Simulation summary

[GGA-PBEsol] Ag at the Σ19 (116)[1-10] symmetric tilt grain boundary in bcc Mo, one solute atom per 0.61 nm² (remark: only its sign in r2SCAN was checked against measurements): ΔW_sep per solute atom (Rice-Wang), as-cleaved solute site, negative for embrittlement = -0.69 eV
[RPBE] molybdenum at the (10-11)[1-210] symmetric tilt grain boundary in hcp ruthenium, solute concentration at the boundary of 1 atom/0.66 nm² (remark: only its sign in r2SCAN was checked against measurements): ΔW_sep per solute atom (Rice-Wang), solute at the most stable site of either fracture surface, negative for embrittlement = -0.06 eV
[GGA-PBEsol] interstitial O at the (103)[010] symmetric tilt grain boundary in C11b MoSi2, one solute atom per 0.99 nm² (remark: not checked against measurements): ΔW_sep per solute atom (Rice-Wang), solute at the most stable site of either fracture surface, negative for embrittlement = -3.23 eV
[RPBE] H solute atom at the Σ3 (112) symmetric tilt grain boundary about [1-10] in fcc Rh, solute concentration at the boundary of 1 atom/0.71 nm² (remark: only its sign in r2SCAN was checked against measurements): ΔW_sep per solute atom (Rice-Wang), as-cleaved solute site, negative for embrittlement = -0.46 eV
[GGA-PBEsol] arsenic substituted for silicon at the coincidence interface between silicon-terminated CoSi2(111) and nitrogen-terminated WC-structured TaN(0001), 1 solute per 0.86 nm², 7:12 surface unit cell match, twist angle 10.9°, TaN strain -2.2% and -2.2% (remark: the same calculation in r2SCAN missed its lab check; an idealized interface, with no sites tried inside the TaN; a lower structure may exist; the clean interface may be only metastable; the conductor would break within itself first; the fracture surfaces are metastable): Δ(2γ_int) per solute atom in the Rice-Wang model, solute on the CoSi2 fracture surface (negative = embrittling) = -1.07 eV
[r²SCAN] interstitial N at the Σ5 (310)[001] symmetric tilt grain boundary in θ-CuAl2, solute concentration at the boundary of 1 atom/0.91 nm² (remark: not checked against measurements): ΔW_sep per solute atom (Rice-Wang), as-cleaved solute site, negative for embrittlement = -0.31 eV, areal change in separation energy caused by the solute, with no solute rearrangement to other sites on the fracture surface = -0.05 J m-2, free surface segregation energy of an interstitial solute relative to bulk CuAl2, solute left in place on cleaving (< 0 when bound) = -0.49 eV
[GGA-PBEsol] Ti solute atom at the Σ3 (111) symmetric tilt grain boundary about [1-10] in fcc Cu, solute concentration at the boundary of 1 atom/0.66 nm² (remark: only its sign in r2SCAN was checked against measurements): ΔW_sep per solute atom (Rice-Wang), solute at the most stable site of either fracture surface, negative for embrittlement = -0.05 eV
[RPBE] Sc at the Al/TiN coincidence phase boundary with (111) planes facing each other and Ti-terminated TiN, 1 solute per 0.90 nm², 13:12 surface unit cell match, twist angle 16.1°, TiN strain -1.7% and -1.7% (remark: the same calculation in r2SCAN missed its lab check; an idealized interface, with no sites tried inside the TiN; the fracture surfaces are metastable; the conductor would break within itself first): free-surface minus interface segregation energy per solute atom (Rice-Wang, negative = embrittling), with the solute on the Al fracture surface = -0.33 eV
[GGA-PBEsol] Cl at the coincidence interface of Ru(0001) with Si-terminated 3C-SiC(111), one solute atom per 0.76 nm², matched at 4:3 surface cells, rotated by 30°, SiC strained by 1.4% and 1.4% (remark: the same calculation in r2SCAN missed its lab check; an idealized interface, with no sites tried inside the SiC; includes a transfer of charge that parted faces wouldn't have): Δ(2γ_int) per solute atom in the Rice-Wang model, solute on the SiC fracture surface (negative = embrittling) = -5.14 eV
[RPBE] arsenic substituted for silicon at the coincidence interface between silicon-terminated CoSi2(111) and beta-Si3N4(0001), 1 solute per 0.49 nm², 4:1 surface unit cell match, twist angle 0°, Si3N4 strain -1.2% and -1.2% (remark: the same calculation in r2SCAN missed its lab check; an idealized interface, with no sites tried inside the Si3N4; the fracture surfaces are metastable): Δ(2γ_int) per solute atom in the Rice-Wang model, solute on the CoSi2 fracture surface (negative = embrittling) = -1.31 eV
[r²SCAN] Cl_Sc at the Al3Sc(111)//Ti(0001) CSL interface, one solute atom per 0.87 nm², with Ti strained -1.6% and -1.6% to fit a 1:4 surface-cell match at 0° rotation (remark: this method missed its lab check; an idealized interface, with no sites tried inside the Ti; the conductor would break within itself first): free-surface minus interface segregation energy per solute atom (Rice-Wang, negative = embrittling), with the solute on the Ti fracture surface = -1.54 eV, change in work of separation per unit area (solute on the Ti fracture surface) = -0.28 J m-2
[r²SCAN] Si substituting for Al at the Σ9 (221)[1-10] symmetric tilt grain boundary in CsCl-type RuAl, one solute atom per 0.80 nm² (remark: not checked against measurements): ΔW_sep per solute atom (Rice-Wang), solute at the most stable site of either fracture surface, negative for embrittlement = 0.17 eV, solute-induced change in work of separation, with the solute at its most stable site on either fracture surface = 0.03 J m-2, surface binding energy of the solute with respect to a substitutional site in bulk RuAl, most stable site on either fracture surface, negative for binding = -0.15 eV